At the RPBE//rev-vdW-DF2 level, the reaction MoHCp(CO)3* → MoH(CO)3* + (Cp)* on Mo(110) (remark: this method puts whole depositions too far uphill) shows a reaction energy (each species adsorbed separately) of 0.09 eV.
According to RPBE//rev-vdW-DF2, the reaction cyclo[C(CHC)CHCHCHCH]* → CHCHCHCHCCHC* on Ru(10-11) (remark: not checked against measurements) has a reaction energy (each species adsorbed separately) of 0.21 eV.
At the HSE06-D3(BJ)//r2SCAN+rVV10 level, the reaction O-[C4H12NSi]* + Hf(MeCp)2Me(OMe) → O-Hf(MeCp)2(OMe)* + [C4H12NSi]Me (Hf(MeCp)2Me(OMe) = methoxo(methyl)bis(methylcyclopentadienyl)hafnium) at a full inhibitor layer of bis(dimethylamino)dimethylsilane (bound by SiMe2(NMe2)2 + H* → SiC4H12N* + C2H7N; 2.1 per nm²) on amorphous SiO2 with 4.1 OH per nm² (1.45 nm² cell) (remark: not checked against measurements; one patch of a glass that a learned potential made; the slab has a lower form) shows a reaction energy (from the separated reactants to the adsorbed products) of -0.17 eV and a reaction energy (from the separated reactants to the separated products) of -0.23 eV.